Crystal	Case	Method	Remark	m_sph of the departing fragment at t = 16.3 fs [μ_B]	m_sph of the departing fragment at t = 32.8 fs [μ_B]	m_sph of the departing fragment at t = 56.8 fs [μ_B]	m_sph of the departing fragment at t = 92.8 fs [μ_B]	m_sph of the departing fragment at t = 127.3 fs [μ_B]	m_sph of the departing fragment at t = 157.3 fs [μ_B]
rearranged form of amorphous HfO2 with F, then modified (added HF: 1.7 per nm²)	recoil ejection of HfF from the surface, outward-normal kick to HfF (4× Hf-F, 1× Hf-O surface bonds, Hf at −1.84 Å relative to the highest atom), 1.19 nm² cell area, 0 K, one trajectory, 12.23 eV recoil, fragment comprising the kicked atoms and ligands that remained bound to them, less any that dissociated	r²SCAN molecular dynamics	may be off, as the trajectory didn't conserve energy well; a learned potential made the glass	0.00	0.00	0.00	0.00	0.00	0.00